Simulation summary

At the MACE-MPA-0 (machine-learned potential) level, tetragonal TiAg$_{2}$Au intermetallic in #139 shows a C$_{44}$ of 58.15 GPa, a ν (Hill average) of 0.352, an isotropic aggregate V$_{P}$ of 3.802 km s⁻¹, a polycrystalline shear wave velocity of 1.818 km s⁻¹ and a θ$_{D}$ from the mean sound velocity of 235.6 K.